DFT results

amorphous gallium-zinc oxide (2:1 Ga:Zn), O atom (bonded to 3 Ga; 3.00 Å from the defect) at an O vacancy (charge 0; the missing O was bonded to 2 Ga and 1 Zn; nearest metals Ga at 1.4 Å, Ga at 1.6 Å, Zn at 2.4 Å, Ga at 3.1 Å and Ga at 3.3 Å)
functional: DFT (r2SCAN)
remark: such values missed their lab check; a learned potential made the glass
¹⁷O quadrupole coupling C_Q (eQV_zz/h): 6.49 MHz
quadrupolar asymmetry parameter ηQ: 0.15

amorphous Ga-Zn oxide (Ga:Zn = 5:1), O atom (bonded to 2 Ga and 2 Zn at 1.82 to 2.24 Å), defect-free, quenched sample 4
functional: r2SCAN with semicore states
remark: such values missed their lab check; a learned potential made the glass
¹⁷O quadrupole coupling C_Q (eQV_zz/h): 2.72 MHz

TiCpCl3 adsorbed on Al-terminated Al3Ti(110) precovered with 2.9 CH3CH(CH2)CH3 per nm², 1.4 nm² cell
functional: r2SCAN+rVV10//rev-vdW-DF2
remark: the same calculation in rev-vdW-DF2 missed its lab check on clean surfaces; the program warned about an electronic state; the search may have missed a lower arrangement of the layer
E_ads (negative if bound): -0.98 eV

amorphous InGaZnO4 of low density (5.24 g/cm³), metal with a share of the trapped electrons at an O vacancy (charge 0)
functional: r2SCAN ΔSCF
remark: not checked against measurements; a learned potential made the glass; some sites aren't minima in HSE06; some sites include a lasting rearrangement of the glass
Ga 2p core-level shift (CLS) averaged over 26 Ga sites and referenced to the mean Ga binding energy in the defect-free film: -0.34 eV
lowest Ga 2p binding energy shift among 26 Ga sites with respect to the Ga average in the defect-free film: -0.69 eV
Ga 2p BE shift vs. the defect-free film's Ga mean (highest of 26 sites occupied by Ga): 0.16 eV
1-sigma scatter of the Ga 2p core-electron binding energy shift (ΔCEBE) across 26 sites where the atom concerned is gallium: 0.24 eV

a-InGaZnO (In:Ga:Zn = 2:1:3), Zn atom (with a share of the trapped electrons; neighbours O at 2.01, 2.01 and 2.12 Å; nearest metal Zn at 2.42 Å; 4.44 Å from the defect) at interstitial H (charge -1; as a hydroxyl; nearest metals Zn at 2.5 Å, Ga at 2.7 Å, Zn at 2.7 Å, In at 2.9 Å and In at 2.9 Å)
functional: DFT (r2SCAN)
remark: a learned potential made the glass; it may ionize in a larger cell; metals trap two of the electrons, and in HSE06 such forms are almost never as stable as charge +1; includes a lasting rearrangement of the glass
change in s-orbital occupation in the atomic sphere relative to the same atom in the defect-free structure: 0.15

excess W atom dissolved in OSG (SiCOH) with 1 methyl : 3 Si, Fermi level at mid-gap
functional: r2SCAN+rVV10 on r2SCAN geometries
remark: not checked against measurements; the glass is a bond-switching model; a higher charge may be more stable; no lower charge was tried
thermodynamically stable charge state: 0.00 e

amorphous Si2N2O with surface densities of 1.7 NH2, 3.4 OH and 3.4 NH per nm², C atom (in C2HF3O2; bonded to 3 F and C) of reacted CF3COOH (inserted into a surface Si-N bond), coverage 0.85 per nm²
functional: r2SCAN on r2SCAN+rVV10 geometries
remark: one small patch, and a learned potential made the glass; the surface is metastable, as it has a lower form; other products may be lower
initial-state Bader charge of C (no core hole): 1.88 e
Bader charge of C with the core hole (hole charge included): 0.95 e
adsorbate Bader electron gain in the core-hole state (overstates charge transfer): 0.23

bare W(110), C atom (bonded to 3 H and C) of intact adsorbed butanal, coverage 0.88 per nm²
functional: PBEsol ΔSCF on r2SCAN+rVV10 geometries
remark: its lab check passed, but had no case like this; the hole is probably overscreened in this small cell
C 1s core-level binding energy relative to EF (calibrated against one experimental peak): 285.02 eV